Task: estimate the r2SCAN result for CoFe3W2 (R-3m).
Answer: net magnetic moment μ 1.51 μB/atom